First-principles data

Within r2SCAN meta-GGA, O vacancy near the amorphous HfO₂/amorphous InGaZn₄O₇ interface (a-InGaZn₄O₇ side, 0.1 Å from interface 2, local coordination 2 Hf + 1 Zn) (remark: one site in one model; shallow levels aren't counted; a lower structure may be missing) is found to have a stable charge across the gap of amorphous InGaZn4O7 of 2 e. Within r2SCAN meta-GGA, interstitial H atom in the vicinity of the a-Al₂O₃/a-InGaZn₄O₇ interface (distance to interface 1 = 1.1 Å, in a-Al₂O₃, CN(O) = 1 at q = +1, CN(Ga) = 1 and CN(Zn) = 1 at q = -1) (remark: one site in one model; shallow levels aren't counted) is found to have a stable charge across the gap of amorphous InGaZn4O7 of 1 e.